Computed values

Ba8NiPdAu2 (P2/m), (010) surface, ending in Ba2Au over Ba2Ni by r²SCAN => work function Φ 2.5 eV
tetragonal Fe2RhPt (P4/mmm), (001) slab, RhPt-terminated, with 2 Fe beneath by r²SCAN => work function Φ 4.9 eV
ZrTi3Sb4 (R3), (10-11) surface, ending in TiSb over Sb by r²SCAN => work function Φ 4.2 eV
tetragonal HfZr4Zn5 (P4/mmm), (101) slab, ZrZn-terminated, with ZrZn and HfZn beneath by r²SCAN => work function Φ 3.9 eV
hexagonal HoCd2 (P6/mmm), (0001) slab, terminated by a half layer of Ho, with 2 Cd beneath by r²SCAN => work function Φ 2.9 eV
MnRuAs (P-62m), (10-10) surface, ending in Mn over As by r²SCAN => work function Φ 4.2 eV
Ti4MoC4 (I4/m), (110) surface, ending in half a plane of Mo over TiC by r²SCAN => work function Φ 3.2 eV
hexagonal YScZn2Sn2 (P6_3/mmc), (0001) slab, terminated by a half layer of Y, with Sn beneath by r²SCAN => work function Φ 2.2 eV